First-principles data

Within r²SCAN, Ti3Ir2Pd (P4/mmm) is found to have an electric field gradient Vzz at Ir of 6.79 ×10²¹ V/m², an asymmetry parameter η of the Ir EFG tensor of 0.00, an Ir quadrupolar coupling constant CQ (absolute value) of 134 MHz and a maximum iridium nuclear quadrupole resonance (NQR) frequency of 67.0 MHz.
Within r²SCAN, tetragonal HfPt12In3 (P4/mmm) is found to have an electric field gradient Vzz at Hf of -2.23 ×10²¹ V/m², a Hf quadrupolar coupling constant CQ (absolute value) of 181 MHz and a maximum hafnium nuclear quadrupole resonance (NQR) frequency of 38.9 MHz.
SrMgPtAg (R3m) was studied in r²SCAN, where its electric field gradient Vzz at Pt equals 11.4 ×10²¹ V/m² and its asymmetry parameter η of the Pt EFG tensor equals 0.00.
Within r²SCAN, cubic LiMgIrH6 (P-43m) is found to have an electric field gradient Vzz at Ir of -1.20 ×10²¹ V/m², an asymmetry parameter η of the Ir EFG tensor of 0.00, an Ir quadrupolar coupling constant CQ (absolute value) of 23.7 MHz and a maximum iridium nuclear quadrupole resonance (NQR) frequency of 11.8 MHz.